DFT results

Compound  Space group  Method  Remark  Energy of mixing from Ba3W2O9 and Sr3W2O9 in the R-3m structure [meV/atom]
BaSr2W2O9  R3m, no. 160  LDA  doubtful: the cell and its end members may not have kept one structure  5.059